Computed values

* SrMg5N2Sb2 (space group I4/mmm): HSE06 CBM effective mass 0.13 m0
* K6B2Sb3As (space group P1): PBEsol CBM effective mass 0.74 m0